NH3 adsorbed on a bare TaC(100) slab, coverage 0.78 per nm², intact by RPBE (remark: the same calculation in r2SCAN+rVV10 missed its lab check) => adsorption energy E_ads (negative = exothermic) -0.67 eV
cyclo-C(CH2CH3)(SiH3)CHCHCHCH_ads at the Co/Si-terminated CoSi2(110) surface by optB88-vdW//rev-vdW-DF2 (remark: the same calculation in rev-vdW-DF2 missed its lab check) => E_ads (negative if bound) -1.40 eV, ΔE_f (vs. CH4(g), SiH4(g), H2(g)) 5.79 eV